First-principles data

* amorphous InGaZnO4 (cooled at 270 K/ps), O atom (neighbours Ga at 1.91 Å (which has 4 O), Zn at 1.97 Å (4 O), Zn at 2.05 Å (5 O), In at 2.63 Å (6 O); 1.75 Å from the defect) at an O vacancy (charge +2; the missing O was bonded to 1 In, 1 Ga and 1 Zn; nearest metals Ga at 1.7 Å, Zn at 2.4 Å, In at 2.9 Å, Zn at 3.1 Å and In at 3.6 Å): r2SCAN meta-GGA (remark: such values missed their lab check; a learned potential made the glass; the structure isn't a minimum in HSE06) C_Q(¹⁷O) -5.04 MHz, quadrupole asymmetry parameter η 0.65